Calculated properties

r²SCAN gives the (11-1) Pd7B4 surface in C2/c a γ_surf of 1.45 J/m^2.
r²SCAN gives the (314) TlCuZn12S14 surface in P1 a γ_surf of 0.54 J/m^2.
r²SCAN gives the (120) CdIn2GeN4 surface in Pmn21 a γ_surf of 1.48 J/m^2.
r²SCAN predicts that the (112) Ta6Ni16Ga4Ge3 surface in I4/mmm (without spin polarization) has a γ_surf of 2.15 J/m^2.
r²SCAN gives the (101) Cs2RbYH5F surface in I4mm (remark: perhaps lowered by a distortion) a γ_surf of 0.25 J/m^2.
r2SCAN+rVV10 predicts that the (11-1) Cd8Sb2Te5 surface in C2/c (remark: may be polar) has a γ_surf of 0.43 J/m^2.
r²SCAN predicts that the (01-11) Ba2Mg2Pd3Ag12 surface in R-3m has a γ_surf of 0.90 J/m^2.
r2SCAN+U predicts that the (100) surface of CuAs2O4 in P42/mbc has a γ_surf of 0.21 J/m^2.
r2SCAN+rVV10 gives the (101) facet of phosphorus trioxide (P4O6) in P21/m a γ_surf of 0.11 J/m^2.
r²SCAN predicts that the (001) Fe3CoCu2 surface in Pmma has a γ_surf of 1.78 J/m^2.
r²SCAN gives the (010) Pt3InGe5 surface in Imm2 a γ_surf of 0.84 J/m^2.
r2SCAN+rVV10 predicts that the (0001) surface of NdAl3C3 in R3m (remark: may be polar) has a γ_surf of 1.77 J/m^2.
r²SCAN predicts that the (11-23) facet of Ga3O3(PO4) in R3m (remark: may be polar) has a γ_surf of 1.41 J/m^2.
r²SCAN gives the (01-15) Gd2Th2UO10 surface in R-3m a γ_surf of 0.90 J/m^2.
r²SCAN predicts that the (011) surface of Sc2W5B7 in Cmcm has a γ_surf of 3.20 J/m^2.
GGA-PBEsol predicts that the (001) VSeS surface in Imma has a γ_surf of 0.26 J/m^2.
r²SCAN predicts that the (001) surface of YHf2Re6 in Cmcm has a γ_surf of 2.87 J/m^2.
r²SCAN predicts that the (130) TbNiGa4 surface in Cmcm (without spin polarization) has a γ_surf of 1.21 J/m^2.
r²SCAN gives the (111) LiNiSn surface in F-43m (without spin polarization) a γ_surf of 0.85 J/m^2.
GGA-PBEsol predicts that the (01-12) surface of Zr2VAl3 in R-3m has a γ_surf of 2.09 J/m^2.
r2SCAN+rVV10 predicts that the (201) C3AsN3F8 surface in C2/c has a γ_surf of 0.14 J/m^2.
r2SCAN+U+rVV10 gives the (111) LiCrF6 surface in Pna21 (remark: perhaps lowered by a distortion) a γ_surf of 0.20 J/m^2.
r²SCAN predicts that the (21-30) Ti3W10C13 surface in P-6 has a γ_surf of 3.02 J/m^2.
r²SCAN gives the (110) B2 iron monosilicide surface (without spin polarization) a γ_surf of 1.86 J/m^2.
r²SCAN gives the (001) YSnI5 surface in C2/m a γ_surf of 0.02 J/m^2.
r²SCAN predicts that the (110) MnFeCo surface in P21/m has a γ_surf of 2.37 J/m^2.
r2SCAN+rVV10 predicts that the (100) surface of LaReO4(CO3) in P21/c has a γ_surf of 0.47 J/m^2.
r²SCAN predicts that the (032) BiHf4Zr3O16 surface in P1 (remark: may be polar) has a γ_surf of 1.19 J/m^2.
r²SCAN predicts that the (100) Be2GeCN4 surface in I-4 has a γ_surf of 2.88 J/m^2.
r²SCAN predicts that the (111) surface of SrTa2O6 in P4/m has a γ_surf of 1.31 J/m^2.
r²SCAN gives the (001) surface of BaAl2C2 in I4/mmm a γ_surf of 0.83 J/m^2.
r²SCAN gives the (001) Ba2Sr3O(O2)4 surface in C2 (remark: perhaps lowered by a distortion) a γ_surf of 0.50 J/m^2.